Computed values

rSCAN predicts that AlGa5Sb6 in Cm has a computed smallest direct gap of 0.566 eV.